First-principles data

monoclinic InAl5As6(010) surface (space group Cm) (film 6.1 angstroms in thickness) was studied in DFT (PBE), where its ionization energy equals 5.3 eV.
Within optB88-vdW, a freestanding sheet of monoclinic WSSe (space group Pm) (1-layer slab) (remark: doubtful) is found to have an ionization energy of 5.2 eV.
The (100) surface of LaCuOSe (space group P4/nmm) (6.0 Å film) was studied in RPBE, where its ionization energy equals 3.0 eV.
Within r2SCAN+rVV10, a freestanding sheet of monoclinic Mo2Te3S (space group Cm) (layer count 2) (remark: doubtful) is found to have an ionization energy of 5.4 eV.